Ge2Bi2S5 (Cm) was studied in PET-OMat-S (machine-learned potential), where its max. Γ phonon freq. (computed cell) equals 267.2 cm⁻¹.
CuAu-ordered Al0.5Ga0.5N (P-4m2) was studied in WC, where its max. Γ phonon freq. (computed cell) equals 699.7 cm⁻¹ and its ΔE_mix vs. F-43m GaN and F-43m AlN equals 1.204 meV/atom.
A 2D form of BiBr6In was studied in PET-OMAD-S (machine-learned potential), where its max. Γ phonon freq. (computed cell) equals 198.5 cm⁻¹.
BrClMgNa4Te2 (I4mm) was studied in PBE+D3(BJ) (remark: doubtful), where its max. Γ phonon freq. (computed cell) equals 298.7 cm⁻¹.
Within MACE-MPA-0 (machine-learned potential), PdHg2Al (Pm) is found to have a max. Γ phonon freq. (computed cell) of 271.5 cm⁻¹.
Within PBE, Al3GaO6 (R-3) is found to have a max. Γ phonon freq. (computed cell) of 702.0 cm⁻¹ and a ΔE_mix vs. R-3 Al2O3 and R-3 Ga2O3 of 12.10 meV/atom.
Within PET-MAD-S 1.6 (machine-learned potential), P2Se3Y4 (P-6m2) is found to have a max. Γ phonon freq. (computed cell) of 251.9 cm⁻¹.
GeN4O2Si3 (P1) was studied in PBE, where its max. Γ phonon freq. (computed cell) equals 1021 cm⁻¹ and its ΔE_mix vs. Imm2 Ge2N2O and Imm2 Si2N2O equals 7.838 meV/atom.
NaLaHfZrO6 (I-4) was studied in MACE-MPA-0+D3(BJ) (machine-learned potential), where its max. Γ phonon freq. (computed cell) equals 788.0 cm⁻¹.
Within LDA, ordered Sn0.25Ge0.75Se (Pm-3m) is found to have a max. Γ phonon freq. (computed cell) of 148.3 cm⁻¹.
Within PET-MAD-S 1.6 (machine-learned potential), Pb8S3SeTe4 (I4/mmm) is found to have a max. Γ phonon freq. (computed cell) of 155.6 cm⁻¹.
Within MACE-MPA-0 (machine-learned potential), AsO8SbTa2 (Pnn2) is found to have a max. Γ phonon freq. (computed cell) of 904.7 cm⁻¹.
Within PBE, ZnGeO3 (zinc metagermanate) (C2/m) is found to have a max. Γ phonon freq. (computed cell) of 732.9 cm⁻¹.
Cs2AgBiI6 (cesium silver bismuth iodide) (Fm-3m) was studied in PBEsol, where its max. Γ phonon freq. (computed cell) equals 132.0 cm⁻¹.
Within r²SCAN+D3(BJ), cubic aluminum phosphide is found to have a max. Γ phonon freq. (computed cell) of 446.9 cm⁻¹.
Within MACE-MPA-0 (machine-learned potential), Al2In2OS5 (C2) is found to have a max. Γ phonon freq. (computed cell) of 383.9 cm⁻¹ and a ΔE_mix vs. R32 InAlO3 and R32 InAlS3 of 82.38 meV/atom.